DFT results

formula & system & theory & remark & shortest O-Ta bond length between adsorbate and surface [angstrom] & shortest H-bond distance r(H···N), adsorbate O-H donor [angstrom] & largest change in O–H bond distance upon adsorption [angstrom] & maximum adsorption-induced O–O bond length change [angstrom] \\
\hline
H2O2 adsorbed on bare cubic TaN(100), distorted & coverage 0.65 per nm², intact & r2SCAN+rVV10 & the thin slab distorts; the surface is metastable, as it has a lower form; at best metastable, as a reacted form is lower in r2SCAN+rVV10 & 2.26 & 1.76 & 0.039 & 0.012 \\